Simulation summary

Compound	Space group	Case	lab value	Functional	Remark	Result
SiGe3O8	P-4, tetragonal	-	-	HSE	-	lowest zone-center optical phonon frequency (negative if imaginary) 38.90 cm^-1
Nb7Au	P4/mmm, tetragonal	under an applied pressure of 16 GPa	-	r²SCAN	-	lowest zone-center optical phonon frequency (negative if imaginary) 103.2 cm^-1
Al2CO	I-42d	-	Al2CO (hexagonal, P63mc): refractive index = 2.16 (at 589 nm, along c)	GGA-PBEsol	-	lowest zone-center optical phonon frequency (negative if imaginary) 265.4 cm^-1; ε∞ (isotropic average) 5.718; directionally averaged long-wavelength refractive index 2.391; Δn (ne − no) -0.041
Cd3Se2Te	P3m1, trigonal	(0001) plane strained biaxially by +3%, remaining dimensions unchanged	-	r²SCAN	-	lowest zone-center optical phonon frequency (negative if imaginary) 21.06 cm^-1
NbGaF6	R-3	-	-	GGA-PBEsol	-	lowest zone-center optical phonon frequency (negative if imaginary) 11.66 cm^-1; ε∞ (isotropic average) 2.240; directionally averaged long-wavelength refractive index 1.497; Δn (ne − no) 0.003
TaMo2Mn	Immm, orthorhombic	-	-	HISS	-	lowest zone-center optical phonon frequency (negative if imaginary) 159.3 cm^-1
SnSe2	I-42d, tetragonal	-	-	GGA-PBEsol	-	lowest zone-center optical phonon frequency (negative if imaginary) 28.76 cm^-1
CdInGaSe2Te2	C2	+2.4% uniaxial strain along [001], other dimensions held	-	r²SCAN	-	lowest zone-center optical phonon frequency (negative if imaginary) 49.50 cm^-1; ε∞ (isotropic average) 7.281; directionally averaged long-wavelength refractive index 2.698
ZrTiZn4	F-43m, cubic	+1.5% biaxial strain parallel to (001)	-	r²SCAN	-	lowest zone-center optical phonon frequency (negative if imaginary) 105.0 cm^-1
Mg4ZrAg	P4/mmm, tetragonal	-	-	GGA-PBEsol	-	lowest zone-center optical phonon frequency (negative if imaginary) 73.36 cm^-1
NaNiO2	P2_1/c, monoclinic	shear strain of +4.5% between the [100] and [010] directions	-	GGA-PBEsol	-	lowest zone-center optical phonon frequency (negative if imaginary) 117.1 cm^-1
CdMg3Te4	Pmm2, orthorhombic	-	-	r²SCAN	-	lowest zone-center optical phonon frequency (negative if imaginary) 38.26 cm^-1
Zr2MoPd	P4/mmm, tetragonal	lattice parameters set to Ti2MoPd values	-	HSE	-	lowest zone-center optical phonon frequency (negative if imaginary) 111.5 cm^-1
MnNb2Rh3	P4/mmm, tetragonal	-	-	r²SCAN	not the ground state	lowest zone-center optical phonon frequency (negative if imaginary) 88.28 cm^-1
CsKPdGe2	P-6m2, hexagonal	+2% biaxial strain parallel to (10-10)	-	HSE	-	lowest zone-center optical phonon frequency (negative if imaginary) 18.79 cm^-1
Lu2N	R-3m, rhombohedral	lattice parameters set to Sc2N values	-	PET-OMat-S (machine-learned potential)	-	lowest zone-center optical phonon frequency (negative if imaginary) 112.5 cm^-1
La3ZnIn2	P4/mmm, tetragonal	(001) plane strained biaxially by +2.25%, remaining dimensions unchanged	-	HSE	-	lowest zone-center optical phonon frequency (negative if imaginary) 56.08 cm^-1
1T-NbSe2	P-3m1	at 8 GPa	-	HSE06+D3(BJ)	-	lowest zone-center optical phonon frequency (negative if imaginary) 174.3 cm^-1
Ir2O3	R-3c, rhombohedral	-	-	MACE-MPA-0 (machine-learned potential)	-	lowest zone-center optical phonon frequency (negative if imaginary) 108.0 cm^-1
LaPtZn	P6_3/mmc, hexagonal	-	-	HSE12	-	lowest zone-center optical phonon frequency (negative if imaginary) 60.98 cm^-1
Ti2Pt3Ga	P4/mmm, tetragonal	-	-	GGA-PBEsol	-	lowest zone-center optical phonon frequency (negative if imaginary) 68.36 cm^-1
GaAl6P2As5	R3m, rhombohedral	-	-	PET-OMat-S (machine-learned potential)	-	lowest zone-center optical phonon frequency (negative if imaginary) 39.49 cm^-1
In2AlN3	P6_3mc, hexagonal	-	-	GGA-PBEsol	-	lowest zone-center optical phonon frequency (negative if imaginary) 52.12 cm^-1; mean κ_lat (T = 300 K) 54.97 W/m·K; lattice thermal conductivity perpendicular to the c axis at 300 K 63.13 W/m·K; c-axis κ_lat at 300 K 38.64 W/m·K; lattice thermal conductivity (κxx + κyy + κzz)/3 at 300 K with one isotope per element 55.38 W/m·K
SrMoO4	R-3m, rhombohedral	-	SrMoO4 (I41/a): refractive index = 1.91 (at 589 nm)	N12	-	lowest zone-center optical phonon frequency (negative if imaginary) -288.7 cm^-1; ε∞ (isotropic average) 10.31; directionally averaged long-wavelength refractive index 3.210